DFT results

the gas-phase reaction SbF → Sb + F was studied in PBE0-D3(BJ), where its Sb-F bond length to the leaving ligand in the reactant equals 1.920 angstrom, its total Wiberg-Mayer bond order to the dissociating ligand equals 0.72, its relaxed force constant (1/compliance constant) of the scissile bond equals 362 N/m, its net Bader charge on the leaving group in the reactant equals -0.71 e and its electronic dissociation energy to unrelaxed fragments equals 401 kJ/mol.